Computed values

We ran DFT (r2SCAN) on hydrogen interstitial (H_i) in amorphous In-Mg oxide with In:Mg = 5:1 (charge state q = -1, hydroxyl with r(O–In) = 2.19, 2.26, 2.64 Å and r(H···O) = 2.12 Å to the next O) (remark: a learned potential made the glass; this method's wavenumbers just missed their lab check) and found that its harmonic O-H stretching frequency is 3491 cm^-1, its O–H bond distance is 0.980 Å and its Bader charge of H is 0.59 e.